Computed values

With GGA-PBEsol, we obtain for the band of the Hf-O stretch of O bonded to C and Hf (mixed with the rock of CH3 bonded to C; skeletal bend at CH bonded to two C and O; 2 modes per cell) at the reacting site after the step O-H* + Hf(OiPr)4 → O-Hf(OiPr)3* + iPrOH on α-cristobalite SiO₂(101) with a single-silanol density of 4.9 nm⁻² (cell area 1.6 nm²) (remark: another conformer than in r2SCAN+rVV10; the product may have lower forms) a mean length of the stretching bonds of 2.010 Å.